Computed values

compound, space group, system, method, remark, result
gas-phase dissociative electron attachment e⁻ + c-C5HF7 → C5F7⁻ (SMILES FC1=[C]C(F)(F)C(F)(F)C1(F)F) + H, -, "parent molecule: 1,3,3,4,4,5,5-heptafluorocyclopentene", B2GP-PLYP-D3(BJ)//ωB97X-D3(BJ), not checked against measurements, thermochemical threshold at 0 K 1.61 eV
wurtzite-structure Zn0.67Mg0.33O with 2.08% cation-site occupancy by zirconium and 2.08% charge-compensating metal-site vacancies, -, "stress-free, one quasi-random Zn30Mg16ZrO48 cell", LDA, the same calculation in HSE06 missed its lab check, theoretical bandgap (counting any defect levels) 1.4 eV
0.5 ML O(3-fold hollow)/Mo(110)-(2×1), -, "Al atom (in C4H10Al; bonded to 2 C, and to 2 O of the surface) of reacted AlEt3 (split into C4H10Al (on O) and C2H5 (on Mo)), coverage 0.89 per nm²", PBEsol ΔSCF on r²SCAN+rVV10 geometries, "its lab check passed, but had no case like this; its calibration, in a metal, may not carry over; other products may be lower", binding energy E_b of the aluminum 2p3/2 level with respect to the Fermi energy after calibration to one experimental line 72.96 eV
isolated slab with 8 metal-atom layers built from bulk ferroelectric Pca21 ZrO2 in the (101) orientation, -, "polar axis c, with 3 HF taken up on each face per 37 Å² cell", r²SCAN+rVV10, not checked against measurements; it may have no barrier to the lower form; only metastable, "avg. OH–cation bond length (CN 3, negative polar face) 2.36 Å; avg. Bader partial charge of OH (bound to 3 cations, negative polar surface) -0.69 e; mean bond distance of H2O with 1 neighboring cation at the surface with negative polarization charge 2.31 Å; average Bader charge of H2O coordinated to 1 cation on the negatively polarized surface 0.04 e"
the aqueous cleavage of the Si-O bond of Si(OSiH3)F2-OSiH3 (a cluster model of SiO2) by NH2O⁻, -, "3 further explicit waters, etchant at 1 mol/L, associative path", r²SCAN-D4/SMD//B3LYP-D4, this method missed its lab check, "G_rel of the product complex (25 °C, reference: infinitely separated reactants) -36.5 kJ/mol"
amorphous oxide of In and Zn in the atomic ratio 1:2, -, "O atom (bonded to 2 In and 2 Zn; 2.89 Å from the defect) at interstitial H (charge -1; as a hydroxyl; nearest metals Zn at 2.5 Å, Zn at 2.5 Å, Zn at 2.7 Å, In at 2.9 Å and Zn at 3.1 Å)", r²SCAN, "such values missed their lab check; a learned potential made the glass; it may ionize in a larger cell; metals trap two of the electrons, and in HSE06 such forms are almost never as stable as charge +1; includes a lasting rearrangement of the glass", electric quadrupole coupling constant C_Q of the O-17 nucleus -0.62 MHz; η (EFG) 0.05
vapor-phase oxidative addition (OA) step CoCl2 + SiH4 → CoH(SiH3)Cl2, -, -, r²SCAN-D4//ωB97X-D3(BJ), "the same calculation in ωB97M-V missed its lab check on activation energies; a lower saddle may exist; part of the path wasn't followed, so the barrier may be higher", "transition-state enthalpy at 298 K (relative to the separated reactants, sextet path) 303.7 kJ/mol"
MoSi2, -, "step along [1-10] on the (110) surface, C11b structure, unreconstructed, one layer high, from the vicinal (2 2 -1) surface with terraces 15.6 Å wide, second lowest-energy edge termination in PBEsol at midway chemical potentials, whose least coordinated atom is Si with 5 neighbours, stoichiometric", LDA on rescaled PBEsol geometries, the same calculation in r2SCAN+rVV10 missed its lab check, formation energy per step-edge period 785 meV; E_step per unit length 174.6 meV/Å
amorphous oxide with a metal composition of In:Ga:Zn = 3:1:2, -, "Ga atom (bonded to 5 O; 2.38 Å from the defect) at an O vacancy holding one H (charge -1; as H on metal; the missing O was bonded to 2 In and 1 Ga; nearest metals In at 2.0 Å, In at 2.3 Å, Ga at 2.4 Å, Ga at 3.0 Å and Zn at 3.5 Å)", LAK on r²SCAN geometries, "such values missed their lab check; a learned potential made the glass; metals trap two of the electrons, and in HSE06 such forms are almost never as stable as charge +1", ⁷¹Ga NMR quadrupolar coupling parameter C_Q 21.4 MHz
amorphous oxide of In and Ga in the atomic ratio 3:1, -, "Ga atom (bonded to 5 O; 3.44 Å from the defect) at an O vacancy (charge +2; the missing O was bonded to 1 In and 2 Ga; nearest metals Ga at 2.1 Å, In at 2.3 Å, Ga at 2.8 Å, In at 3.4 Å and Ga at 3.4 Å)", r²SCAN, such values missed their lab check; a learned potential made the glass; includes a lasting rearrangement of the glass, ⁷¹Ga NMR quadrupolar coupling parameter C_Q 14.8 MHz; η (EFG) 0.72
CH3NH* → CH3* + NH* on Si-terminated TaSi2(10-12), -, -, rev-vdW-DF2, this method missed its lab check; the surface itself rearranges, E_a from the adsorbed reactant 2.16 eV
fluorinated (-111) surface of monoclinic HfO2 with 18.3 F atoms per nm², -, "ligand transfer F* + Sn(acac)2 → acac* + SnF(acac), which hands acac to a top Hf atom (originally bonded to 5 F and 3 O), 1.31 nm² cell", HSE06-D3(BJ)//r²SCAN+rVV10, "r2SCAN+rVV10 missed its lab check on barriers; a lower path may exist; crowded by its periodic images; the starting site has a lower form; the surface is metastable, as it has a lower form", "activation energy E_a, referenced to the adsorbed state 0.33 eV; transition-state energy relative to the separated reactants -0.70 eV; activation energy of the reverse reaction, measured from the adsorbed products 1.59 eV"
glassy InGaZnO4, -, "O atom (bonded to 1 In, 1 Ga and 2 Zn; 3.16 Å from the defect) at an O vacancy holding one H (charge -1; as H on metal; the missing O was bonded to 1 Ga and 2 Zn; nearest metals Ga at 1.8 Å, Zn at 2.1 Å, In at 2.5 Å, Zn at 3.0 Å and Zn at 3.4 Å)", HSE06 on r²SCAN geometries, "such values missed their lab check; a learned potential made the glass; metals trap two of the electrons, and in HSE06 such forms are almost never as stable as charge +1; includes a lasting rearrangement of the glass; the sign means little, as η is near 1", electric quadrupole coupling constant C_Q of the O-17 nucleus -2.98 MHz
W(CH2)(CH3) on the (110) surface of tungsten, -, -, RPBE//rev-vdW-DF2, the same calculation in rev-vdW-DF2 missed its lab check, "energy of formation from W(s), CH4(g) and H2(g) 2.25 eV"
2H-WS2, P63/mmc, "vacancy of S next to interstitial H, 2H polytype, at the measured lattice, charge +1, atom: S with 3 W at 2.39 to 2.41 Å, 4.0 Å from the defect", r²SCAN, -, S Bader charge q (ground state) -0.64 e; Δq_Bader(S) relative to the pristine bulk 0.04 e
gaseous YMe2⁺, -, "singlet, cation of: dimethylyttrium", ωB97X-D3(BJ), -, Y(center)–C(ligand) distance 2.255 Å; carbon–yttrium–carbon angle 105 degrees
O on Te's site beside a vacancy of Te across the layer in free-standing monolayer 2H-MoTe2, -, -, dielectric-dependent range-separated hybrid r²SCAN, such values missed their lab check, acceptor ionization energy (0/1-) 1.42 eV; (0/1-) defect level below the bottom of the conduction band 0.48 eV; position of the 0/-1 defect transition level relative to E_vac -3.98 eV
(33-61) boundary between twin-related grains of WC in the WC crystal structure, -, -, RPBE, not checked against measurements, E_GB 3.968 J/m^2
zinc-blende Si0.5Ge0.5, F-43m, "Tc_{Si}, an ordered alloy, net spin 1 μB at charge 0 and 0 μB at charge -1", r²SCAN, such values missed their lab check, emission FWHM at 0 K for electron capture in charge state 0 0.08 eV; emission bandwidth at 0 K for hole capture by a center of charge -1 0.08 eV
amorphous oxide with a metal composition of In:Ga:Zn = 2:1:2, -, "Ga atom (bonded to 4 O at 1.82 to 1.88 Å) (the lower in coupling of 2 such), defect-free, quenched sample 1", LAK on r²SCAN geometries, such values missed their lab check; a learned potential made the glass, ⁷¹Ga NMR quadrupolar coupling parameter C_Q -17.4 MHz
gas-phase dissociation HfCpH → HfH + Cp, -, -, CCSD(T)//ωB97X-D3(BJ), not checked against measurements; a ground state's spin is unsure; a structure keeps a stray imaginary mode, bond dissociation energy at 0 K 4.50 eV
tetragonal PbTiO3, -, Zn_{Ti}, DD-RSH-CAM, may be too deep; a charge may not be stable, acceptor ionization energy (0/1-) 0.44 eV; (0/1-) defect level below the bottom of the conduction band 3.44 eV; (1-/2-) defect level above the top of the valence band 0.56 eV; (1-/2-) defect level below the bottom of the conduction band 3.32 eV
IrSi, Pnma, "interstitial Si, in an open site, not as a dumbbell, lowest such form found", r²SCAN, "the perfect crystal would probably distort at 0 K; the crystal distorts easily, so it may depend on the cell", defect relaxation volume (96-site supercell) 13.9 Å³; QTAIM charge of the Si interstitial atom 1.36 e
Al on Zr's site in a stack of orthorhombic Hf0.5Zr0.5O2 between TiN(111) electrodes with 5.6 more O per nm², -, "5.4 Å from the electrode's outer plane at interface 1, in the orthorhombic Hf0.5Zr0.5O2, at a site bonded to 7 O, 6.3×10¹³ per cm²", r²SCAN, one site in one model, "defect-to-electrode electron transfer (Bader charge analysis) -0.34; net Bader charge of the Al atom 2.59 e; closest-neighbor bond length of the Al atom, to O 1.84 Å"
Ir2Si-terminated MnP-type IrSi(101) / 7 atomic planes of N-terminated rock-salt TiN(111) / Ir2Si-terminated MnP-type IrSi(101) junction, -, "listed from the bottom up, matched at 4:14:4 surface cells, strained by up to 1.5%, each crystal's close-packed rows turned from the last one's by 9° then 9°, the two leads aligned", LAK + Landauer transport, the same calculation in r2SCAN missed its lab check on sharp joins of pure metals; an idealized interface; may not be converged, AR 12.0 fΩ m²; mean probability of electron backscattering at the interface 73.9 %; Landauer conductance divided by cross-sectional area 0.06147 ×10¹⁵ S/m²
Ru(chd) adsorbed on Ru(0001) precovered with 1.9 C6H6 per nm², -, "1.59 nm² cell, chd: 1,3-cyclohexadiene", RPBE//rev-vdW-DF2, the same calculation in rev-vdW-DF2 missed its lab check on clean surfaces, "energy of formation from Ru(s), CH4(g) and H2(g) 8.14 eV"
"wurtzite GaN alloyed with Mg and Ti at 25% and 25% of the cation sites, respectively", -, "stress-free, one quasi-random Ga24Mg12Ti12N48 cell", r²SCAN, not checked against measurements, v_L along c at constant D 7.50 km/s
Nb on Mo's site in free-standing monolayer MoS2 (2H) under 4% biaxial tension, -, -, dielectric-dependent range-separated hybrid r²SCAN, a charge is only barely stable, most positive stable charge state 1 e; lower limit of the stable charge-state range -1 e
gas-phase ion-pair formation e⁻ + GeH2Me2 → GeH2Me⁺ + CH3⁻ + e⁻, -, -, B2GP-PLYP-D3(BJ)//ωB97X-D3(BJ), not checked against measurements, thermochemical threshold at 0 K 10.62 eV
cubic SrTiO3, Pm-3m, "interstitial Na, in the growth that favours it most, with chemical potentials relative to the elements of 0 eV for Na", r²SCAN with HSE06 band edges + a hydrogenic model with r²SCAN's band mass, a lower state may be missing; not checked against measurements, E_form at the VBM (q = 0) 3.27 eV
Re, P63/mmc, Ru on Re's site, optB86b-vdW on r²SCAN geometries, not checked against measurements, "dissolution energy of Ru, referenced to bulk Ru -0.20 eV"
gas-phase reaction SiF3(OPh) → SiF3 + OPh, -, -, ωB97M-V//PBE0-D3(BJ), not checked against measurements, BDE at 298 K 449.0 kJ/mol; ΔG_r at 298 K and 1 bar 396 kJ/mol; ΔG_r at 500 K and 1 bar 357 kJ/mol; ΔG_r at 700 K and 1 bar 319 kJ/mol